Simulation summary

| Formula | Space group | System | Theory | Remark | Result |
|---|---|---|---|---|---|
| Hf4ON | Cmmm | - | HSE06 hybrid DFT | - | density of states within about 0.2 eV of the Fermi level 0.325 states/eV per atom |
| Au8Sn | I4/mmm | - | PBEsol+SOC | doubtful | density of states within about 0.2 eV of the Fermi level 0.314 states/eV per atom |
| MgCu2S2Se | I-4m2, no. 119 | - | r2SCAN+D3(BJ) | - | density of states within about 0.2 eV of the Fermi level 0.569 states/eV per atom |
| SiSTe | R-3m, no. 166 | biaxially strained by -0.75% in the (0001) plane | r2SCAN+D3(BJ) | - | density of states within about 0.2 eV of the Fermi level 0.312 states/eV per atom; energy relative to the unstrained cell 1.508 meV/atom; mean in-plane stress, positive in tension -1.357 GPa |
| Ni5Sn | Cmmm, no. 65 | - | r2SCAN meta-GGA | - | density of states within about 0.2 eV of the Fermi level 1.353 states/eV per atom |
| NbNiPt | C2/c, no. 15 | biaxially strained by +4.5% in the (001) plane | DFT (PBEsol) | - | density of states within about 0.2 eV of the Fermi level 0.717 states/eV per atom; energy relative to the unstrained cell 73.33 meV/atom; mean in-plane stress, positive in tension 16.57 GPa |
| Sc2Ni4BCSi2 | Amm2, no. 38 | - | r2SCAN meta-GGA | - | density of states within about 0.2 eV of the Fermi level 0.641 states/eV per atom |
| PtAg2 | I4/mmm, no. 139 | - | AM05 | - | density of states within about 0.2 eV of the Fermi level 0.419 states/eV per atom; mean Fermi velocity 8.111 10⁵ m/s |
| HfW2N2 | Immm, no. 71 | - | MS-B86bl | - | density of states within about 0.2 eV of the Fermi level 0.370 states/eV per atom |
| Ba2AlAu | Amm2, no. 38 | - | WC | - | density of states within about 0.2 eV of the Fermi level 0.767 states/eV per atom; mean Fermi velocity 3.071 10⁵ m/s |
| ZrTaAs2 | P-6m2 | - | HSE06 hybrid DFT | - | density of states within about 0.2 eV of the Fermi level 0.396 states/eV per atom |
| Ti3Fe2Zn | P4/mmm, no. 123 | at 7.5 gigapascals | HSE06 hybrid DFT | - | density of states within about 0.2 eV of the Fermi level 0.158 states/eV per atom |